Calculated properties

crystal & symmetry & system & theory & remark & formation energy [eV] \\
\hline
Sr2HgPBi & P21/m & neutral Sr vacancy (3-fold site), 30-atom cell, from the pure elements & DFT-HSE06 & doubtful: it includes the strain energy of another functional's geometry & 4.44 \\
SrRhIrGe₂ & I-4m2 & neutral Rh monovacancy (V_Rh), relative to the pure elements, supercell of 25 atoms & DFT-r2SCAN & - & 1.69 \\
Ba2PtNi & R3m & neutral Ba vacancy (site 2 of 2), 28-atom cell, from the pure elements & DFT-r2SCAN & - & 2.09 \\
Ag₁₅In₄Sb & P4/mmm & neutral In monovacancy (V_In) (site 2 of 2), relative to the pure elements, supercell of 40 atoms & PET-OMat-S (machine-learned potential) & - & 0.72 \\
RhCu5 & R32 & neutral Rh vacancy, 24-atom cell, Cu-rich & SevenNet-0 (machine-learned potential) & - & 0.98 \\
Hf2ZrTiSe8 & P3m1 & neutral F interstitial, 36-atom cell, from the pure elements & r²SCAN+D3(BJ) & - & -1.57 \\
Mg₂CdHgTe₄ & I-4 & neutral Te self-interstitial (Teᵢ), relative to the pure elements, supercell of 32 atoms & vdW-DF-cx & doubtful: it includes the strain energy of another functional's geometry & 1.49 \\
HfNb₂B₄ & Immm & neutral antisite Hf on the Nb sublattice (Hf_Nb), relative to the pure elements, supercell of 35 atoms & r²SCAN+D3(BJ)-ATM & - & -0.07 \\
RbKMgH₄ & I4mm & neutral K monovacancy (V_K), relative to the pure elements, supercell of 63 atoms & DFT-PBEsol & - & 3.12 \\
HfFeCo4 & F-43m & neutral H interstitial, 24-atom cell, from the pure elements & DFT (LDA) & doubtful: it includes the strain energy of another functional's geometry & -0.38 \\
In₃GaP₂As₂ & Fmm2 & neutral antisite As on the P sublattice (As_P), relative to the pure elements, supercell of 32 atoms & r²SCAN+D4 & doubtful: it includes the strain energy of another functional's geometry & -0.01 \\
CaAu10Cu2 & P-1 & neutral Au vacancy (12-fold site), 26-atom cell, from the pure elements & DFT-PBEsol & - & 1.01 \\
FePtPdNi & I-4m2 & neutral antisite Fe on the Ni sublattice (Fe_Ni), relative to the pure elements, supercell of 32 atoms & DFT-PBEsol & - & -0.01 \\
In₇GaAs₆Sb₂ & Pm & neutral interstitial O (Oᵢ), relative to the pure elements, supercell of 32 atoms & r²SCAN+D3(BJ) & - & -1.22 \\
PdZrWSe₆ & - & neutral Se monovacancy (V_Se) (site 2 of 6) in a sheet, relative to the pure elements, supercell of 27 atoms & DFT-HSE06 & doubtful: it includes the strain energy of another functional's geometry & 1.03 \\
Ti₂CoNi₂Si₄ & P3m1 & neutral Ni monovacancy (V_Ni) (next to 5 Si and 3 Ti), relative to the pure elements, supercell of 36 atoms & DFT-PBEsol & - & 2.22 \\
Zn₂InAl₃O₈ & R-3m & neutral antisite Al on the Zn sublattice (Al_Zn), relative to the pure elements, supercell of 28 atoms & DFT (LDA) & doubtful: it includes the strain energy of another functional's geometry & -0.97 \\
CoNiW₂P₄ & P-3m1 & neutral W monovacancy (V_W), relative to the pure elements, supercell of 32 atoms & DFT-PBEsol & - & 2.72 \\
Ba₃Fe₂PbO₉ & P-3m1 & neutral antisite Pb on the Fe sublattice (Pb_Fe), relative to the pure elements, supercell of 30 atoms & DFT-PBEsol & - & 1.78 \\
Li₂BaTiO₄ & I-42m & neutral O monovacancy (V_O), relative to the pure elements, supercell of 32 atoms & DFT-r2SCAN & - & 6.46 \\
Ba₂SiSSe₃ & P2₁/m & neutral Se monovacancy (V_Se) (site 2 of 2), relative to the pure elements, supercell of 28 atoms & DFT-PBEsol & - & 2.27 \\
Sr2Pd4Ga3Al & P-4m2 & neutral Sr vacancy, 40-atom cell, from the pure elements & PET-MAD-S 1.6 (machine-learned potential) & - & 3.50 \\
La₂Y₃LuO₉ & P3m1 & neutral O monovacancy (V_O) (site 5 of 9), relative to the pure elements, supercell of 45 atoms & MACE-MPA-0+D3(BJ) (machine-learned potential) & - & 6.05 \\
In₆P₂As₃Sb & P3m1 & neutral antisite Sb on the In sublattice (Sb_In) (site 3 of 6), relative to the pure elements, supercell of 36 atoms & r²SCAN+SOC & doubtful: it includes the strain energy of another functional's geometry & 0.38 \\